amorphous InGaZnO4 of low density (5.24 g/cm³), O atom (bonded to 2 In and 1 Zn; 3.41 Å from the defect) at an O vacancy holding two H (charge +2; as one H on metal and a hydroxyl; the missing O was bonded to 2 In and 2 Zn; nearest metals Zn at 1.9 Å, Zn at 2.0 Å, In at 2.3 Å, In at 2.7 Å and Ga at 3.5 Å) by r²SCAN (remark: not checked against measurements; a learned potential made the glass; without the cell's charged background, about 0.2 eV higher per unit of positive charge; with the core hole its sign may differ) → initial-state O 1s binding-energy shift (relative to its element's mean in the defect-free film) 0.37 eV, initial-state O 1s binding-energy shift (relative to the same atom without the defect) -0.02 eV
amorphous SiO2 surface with Si-CH3 species at an areal density of 4.1 nm⁻², N atom (in a molecule with no bond to the surface; bonded to H and 2 C; donating an H bond to O) of intact adsorbed imidazole, adsorption density 0.69 nm⁻² by r²SCAN+rVV10 (remark: one small patch, and a learned potential made the glass) → bond length N-H 1.01 Å, shortest bond length N-C 1.36 Å, longest bond length N-C 1.37 Å, hydrogen-bond length from H to its acceptor (donated to O) 2.10 Å, height above the adsorbate-free surface's top heavy atom -2.1 Å
Re2Al (I4/mmm), Re-Al divacancy by RPBE + transition-state theory with r²SCAN vibrations (remark: the same calculation in r2SCAN missed its lab check on diffusion in compounds; a lower path may exist) → log10 of the defect's own diffusion coefficient in cm²/s at 300 °C (along c) -37.8
reaction Ta(CH3NCH2)* → Ta* + CH3NCH2* on N-terminated ε-TaN(10-11) by rev-vdW-DF2 (remark: this method missed its lab check) → activation barrier from the adsorbed reactant 1.43 eV
h-BN-like AlN with 25% Gd substitution on the cation sublattice, layers constrained to be planar, stress-free, Al36Gd12N48 SQS supercell, one configuration by r²SCAN+rVV10 (remark: not checked against measurements) → lattice constant a 3.460 Å, lattice constant c 4.544 Å
adsorbed H2S on β-Si3N4(0001) terminated with 6.0 Cl plus 6.0 NH per nm², undissociated, 0.67 molecules/nm² by r²SCAN+rVV10 → shortest nonbonded distance from adsorbate H to surface Cl 2.85 Å, largest change in S-H bond length on adsorption 0.001 Å
hexagonal SiC (4H, P6₃mc) with 1.3×10²¹ N atoms/cm³ occupying 2.78% of the C positions, periodic supercell, dopant charge state q = 0, h site next to 4 Si, undoped r2SCAN cell parameters, site point group 3m, SOC not included by LAK on r²SCAN geometries (remark: not checked against measurements; another form is close in energy, and other methods may prefer it) → Fermi level above the conduction band edge (undoped host with as many electrons in rigid bands) 0.370 eV, density of states at the Fermi level (undoped host with as many electrons in rigid bands) 7.9e+21 per eV per cm³
cobalt (0001) substrate carrying an adsorbed layer of atomic silicon, slab area 0.85 × 10⁻¹⁴ cm² per cell by r²SCAN+rVV10//rev-vdW-DF2 (remark: not checked against measurements; its magnetic state may differ from rev-vdW-DF2's) → mean formation energy per adsorbate (11.8 per nm², against SiH4(g) and H2(g)) -0.81 eV, mean formation energy per adsorbate (14.1 per nm², against SiH4(g) and H2(g)) -0.73 eV, mean formation energy per adsorbate (18.8 per nm², against SiH4(g) and H2(g)) -0.41 eV
non-crystalline In–Ga–Zn oxide with [In]:[Ga]:[Zn] = 3:1:2, In atom (bonded to 5 O and 1 H; to 5 O without the defect; 2.10 Å from the defect) at interstitial H (charge -1; as H on metal; nearest metals Zn at 1.6 Å, In at 2.1 Å, Zn at 2.6 Å, Zn at 2.7 Å and Zn at 3.1 Å) by LAK on r²SCAN geometries (remark: such values missed their lab check, which had only other elements; a learned potential made the glass; usually not the lowest form at this charge) → quadrupole coupling C_Q of ¹¹⁵In -112 MHz
the first transition state in the aqueous cleavage of the Al-N bond of Al(OH)2(H2O)-NHAl(OH)2(H2O) (a cluster model of AlN) by HF2⁻, 3 further explicit waters, etchant at 1 mol/L, a path on which the metal first binds the new group; at this point: Al-F forms by B3LYP-D4/C-PCM → Al-N distance (bond to the leaving group) 1.910 Å, magnitude of the imaginary frequency 115 cm-1, Al-F distance (forming bond) 2.650 Å, angle between the forming bond and the bond to the leaving group 75 degrees
an isolated pair of neutral Rb and Sn atoms, lowest electronic state found, spin-unrestricted by scalar-relativistic r²SCAN → net number of unpaired spins (0.3 Å apart) 3, net number of unpaired spins (0.35 Å apart) 3, net number of unpaired spins (0.4 Å apart) 3, net number of unpaired spins (0.45 Å apart) 5, net number of unpaired spins (0.5 Å apart) 3, net number of unpaired spins (0.6 Å apart) 5
CoFCl → CoCl + F (gas phase) by B2GP-PLYP-D3(BJ)//ωB97X-D3(BJ) (remark: not checked against measurements; spin-contaminated; an electronic state is unsure) → bond dissociation energy at 0 K 5.49 eV
H transfer from adsorbed CH3O to the Ni/Si-terminated NiSi(010) surface (unit cell with b < a < c) to give HCHO* and H* by optB88-vdW//rev-vdW-DF2 (remark: not checked against measurements) → reaction energy (each species adsorbed separately) -0.28 eV
thermal ALD of Mo on Mo(321) from Mo(N(CH3)2)4, then CH3OH, doses: 10 Pa for 2 s then 100 Pa for 10 s, with 5 s purges by a mean-field microkinetic model on r²SCAN+rVV10//rev-vdW-DF2 (worse than guessing on published processes) (remark: this model missed its lab check; every site acts as a step edge in the model; the model has no sink for the precursor's carbon, so any that stays limits growth; saturation is unsure, as dense layers rebuild the surface; no growth of Mo, with solid C favoured; that may be false, as this functional puts deposition too far uphill) → net Mo growth per cycle (100 °C) 0.00 atoms/nm², net Mo growth per cycle (200 °C) 0.00 atoms/nm², net Mo growth per cycle (300 °C) 0.00 atoms/nm², net Mo growth per cycle (400 °C) 0.00 atoms/nm²
free-standing wurtzite (P6_3mc) AlN(11-20) slab with 10 cation layers, with 1 adsorbed HF per face in a 27 Å² surface unit cell by r²SCAN+rVV10 (remark: not checked against measurements) → mean bond length in cation layer 1 (counted from the surface, mean of both faces) 1.806 Å, mean bond length in cation layer 2 (counted from the surface, mean of both faces) 1.880 Å, mean bond length in cation layer 3 (counted from the surface, mean of both faces) 1.891 Å, mean bond length in cation layer 4 (counted from the surface, mean of both faces) 1.887 Å, mean bond length in cation layer 5 (counted from the surface, mean of both faces) 1.888 Å
gas-phase reaction Pd(dmap)2 → Pd(dmap) + dmap, dmap: 1-dimethylamino-2-propoxo by a collision-limit estimate on CCSD(T)//PBE0-D3(BJ) (remark: not checked against measurements) → log10 of an upper bound on the high-pressure rate constant in s⁻¹ (200 °C) -26.5, log10 of an upper bound on the high-pressure rate constant in s⁻¹ (300 °C) -17.9, log10 of an upper bound on the high-pressure rate constant in s⁻¹ (400 °C) -11.9
the third transition state in the aqueous cleavage of the Si-N bond of Si(OH)3-NHSiH3 (a cluster model of silicon nitride) by OH⁻ with N(CH3)4⁺, 3 further explicit waters, etchant at 1 mol/L, its parts already together, associative path; at this point: Si-N breaks and H transfer by ωB97M-V/SMD//B3LYP-D4 → Si-N Wiberg bond order (bond to the leaving group) 0.21, intrinsic atomic orbital charge on the central Si 1.87 e, intrinsic atomic orbital charge on the leaving N -0.96 e
gas-phase dissociative ionization e⁻ + Ru(EtCp)Et(CO) → Ru(EtCp)Et⁺ + CO + 2 e⁻ by PBE0-D3(BJ)//ωB97X-D3(BJ) (remark: not checked against measurements) → thermochemical threshold energy at 0 K 8.67 eV
Be-doped polar orthorhombic ZrO2 (Pca2₁) with Be on 6.25% of cation sites and charge-compensating vacancies on 3.12% of O sites, stress-free, Zr30Be2O62 SQS supercell, one configuration by HSE (remark: not checked against measurements) → lattice constant a 5.264 Å, lattice constant b 5.055 Å, lattice constant c 5.096 Å
V_O with 2 added H near the a-HfO2/a-InGaZn4O7 interface, a-InGaZn4O7 side of interface 1, d = 1.8 Å by TASK (remark: one site in one model; the glass itself may hold the carrier; the passivant doesn't stay bonded at the defect; its depth differs with its charge; the same calculation in HSE06 missed its lab check) → transition level above valence band of amorphous InGaZn4O7 (+4/+2) 1.91 eV
gas-phase reaction ReCp(C2Me2)(CO)2 → ReCp(CO)2 + butyne, C2Me2: 2-butyne, butyne: 2-butyne by a collision-limit estimate on ωB97M-V//PBE0-D3(BJ) (remark: not checked against measurements) → log10 of an upper bound on the high-pressure rate constant in s⁻¹ (200 °C) -3.7, log10 of an upper bound on the high-pressure rate constant in s⁻¹ (300 °C) 0.2, log10 of an upper bound on the high-pressure rate constant in s⁻¹ (400 °C) 3.0
V_O near the interface of HfO2/SiO2 on Si0.75Ge0.25(001) pseudomorphically strained to Si, 0.1 Å into the amorphous SiO2 from interface 1, the upper (001) face of Si0.75Ge0.25 against SiO2, at a site bonded to 2 Si by HSE (remark: one site in one model) → net spin moment (charge state 0) 0.00 μB, shortest distance across the vacancy, Si-Si (charge state 0) 2.50 Å
reaction O2* → 2 O* on Ru(0001) precovered with 1.3 dmbd per nm², 1.59 nm² cell, dmbd: 2,3-dimethylbutadiene by harmonic transition-state theory on RPBE//rev-vdW-DF2 (remark: an adsorbed state may be short-lived) → log10 of the forward rate constant in s⁻¹ (200 °C) 12.9, log10 of the forward rate constant in s⁻¹ (300 °C) 12.9, log10 of the forward rate constant in s⁻¹ (400 °C) 13.0
cleavage of chlorine from surface-bound AlClI, with AlI and Cl both staying adsorbed, on Al3Ta(110) terminated by aluminum by optB88-vdW//rev-vdW-DF2 (remark: the same calculation in rev-vdW-DF2 missed its lab check) → activation barrier from the adsorbed reactant 0.47 eV
Ca2AgSi3 (#69), structure optimized with r2SCAN, axes chosen so that c > b > a by GGA-PBEsol → ballistic conductance per area (across the (001) plane) 0.111 ×10¹⁵ S/m², ballistic conductance per area (across the (100) plane) 0.163 ×10¹⁵ S/m², ballistic conductance per area (across the (010) plane) 0.100 ×10¹⁵ S/m², ballistic conductance per area (across the (110) plane) 0.131 ×10¹⁵ S/m², ballistic conductance per area (across the (101) plane) 0.147 ×10¹⁵ S/m², ballistic conductance per area (across the (011) plane) 0.102 ×10¹⁵ S/m²
SiO2/Si(111) stack, O atom (bonded to 2 Si at 1.64 to 1.67 Å with an angle of 139°; 0.6 Å into the amorphous SiO2 from the interface) in a stack by HSE06 ΔSCF (remark: atoms' shifts narrowly missed their lab check; one small model of the interface) → core-level O 1s binding-energy shift (relative to the mean line inside the amorphous SiO2) -1.08 eV
gaseous HfCp2Cl2⁺, doublet, cation of: dichlorobis(cyclopentadienyl)hafnium by ωB97X-D3(BJ) → shortest Hf-C distance (center to ligand) 2.475 Å, longest Hf-C distance (center to ligand) 2.598 Å, Hf-Cl distance (center to ligand) 2.340 Å, Cl-Hf-Cl angle 100 degrees, smallest Cl-Hf-Cp angle 107 degrees, largest Cl-Hf-Cp angle 111 degrees
P21/c-phase Hf0.5Zr0.5O2 doped with phosphorus (12.5% of cation sites), charge-balanced by cation vacancies (3.12% of cation sites), stress-free, Zr14Hf13P4O64 SQS supercell, one configuration by HSE (remark: not checked against measurements) → calculated band gap (counting any defect levels) 5.11 eV
non-crystalline In-Ga oxide of metal composition In:Ga = 1:5, O atom (bonded to 3 Ga; 3.69 Å from the defect) at interstitial H (charge -1; as a hydroxyl; nearest metals Ga at 2.5 Å, In at 2.6 Å, Ga at 2.7 Å, Ga at 3.0 Å and Ga at 3.1 Å) by LAK on r²SCAN geometries (remark: such values missed their lab check; a learned potential made the glass; metals trap two of the electrons, and in HSE06 such forms are almost never as stable as charge +1) → quadrupole coupling C_Q of ¹⁷O 4.49 MHz
Li-doped wurtzite Zn0.67Mg0.33O with 4.17% cation substitution and compensating O vacancies on 2.08% of O sites, stress-free, Zn30Mg16Li2O47 SQS supercell, one configuration by r²SCAN (remark: not checked against measurements) → static permittivity perpendicular to c (at fixed strain) 7.15, static permittivity along c (at fixed strain) 8.37
InAl7N8 (Cm), Zr on In's site, an ordered alloy, with chemical potentials relative to the elements of -3.96 eV for Zr and 0 eV for In by r²SCAN with HSE06 band edges + a polaron self-interaction correction (remark: not checked against measurements) → formation energy with Fermi level at valence band top (charge 0) 2.66 eV
SrPt2As2 (#14), structure optimized with r2SCAN, axes chosen so that a > c > b by PBEsol + Boltzmann transport with a constant mean free path (remark: the same calculation in r2SCAN missed its lab check; a component's sign depends on the scattering that is assumed; so anisotropic that a polycrystal's value can lie far from the mean) → ordinary weak-field Hall coefficient at 295 K (negative if electron-like) (averaged over directions) 0.692 ×10⁻¹⁰ m³/C